First-principles data

hexagonal Hf2MnFe3 (P63/mmc, #194) by DFT (r2SCAN) -> net magnetic moment μ 1.20 μ_B/atom
triclinic Tl2Mn(H2P2O7)2·2H2O (P-1, #2) by r²SCAN+U (remark: the magnetic order is undecided) -> net magnetic moment μ 0.16 μ_B/atom
La3Pt5Si (P-62m) by DFT (r2SCAN) -> net magnetic moment μ 0.00 μ_B/atom
PbBi2Se4 (R-3m) by DFT (r2SCAN) -> net magnetic moment μ 0.00 μ_B/atom
orthorhombic KGaO2 (potassium metagallate) (Pna21, #33) by DFT (r2SCAN) -> net magnetic moment μ 0.00 μ_B/atom
orthorhombic ScFe2Ge2 (Pbcm, #57) by DFT-PBE -> net magnetic moment μ 0.00 μ_B/atom
orthorhombic IrAsTe (Pca21, #29) by r²SCAN+rVV10 -> net magnetic moment μ 0.00 μ_B/atom
orthorhombic BaSi2 (barium silicide) (Pnma, #62) by LAK -> net magnetic moment μ 0.00 μ_B/atom
cubic MnNbF6 (Fm-3m, #225) by r²SCAN+U+rVV10 -> net magnetic moment μ 0.00 μ_B/atom
monoclinic Li4MnO2F3 (C2/m, #12) by DFT (r2SCAN) -> net magnetic moment μ 0.00 μ_B/atom
tetragonal CeRhAl4Si2 (P4/mmm, #123) by DFT-PBE -> net magnetic moment μ 0.00 μ_B/atom
cubic Mo2O3 (molybdenum sesquioxide) (Ia-3, #206) by r²SCAN+U -> net magnetic moment μ 0.00 μ_B/atom